Calculated properties

| Formula | Space group | System | Theory | Binding energy of the first direct exciton [eV] | Energy of the first bright exciton [eV] |
|---|---|---|---|---|---|
| Cs$_{2}$O$_{8}$IBr | I$\bar{4}$m2 | +1.5% biaxial strain in the (001) plane | HSE06+BSE | 2.879 | 3.171 |